Computed values

Formula, Symmetry, System, Functional, Remark, E_surf [J m⁻²]
Hg2SeTe(010) surface, "Pmn2_1, no. 31", 9.0 Å thick film, DFT-r2SCAN, -, 0.13
HfTiMoNi(110) surface, "P4mm, no. 99", 9.0 Å thick film, HISS+SOC, doubtful: it includes the strain energy of another functional's geometry, 2.26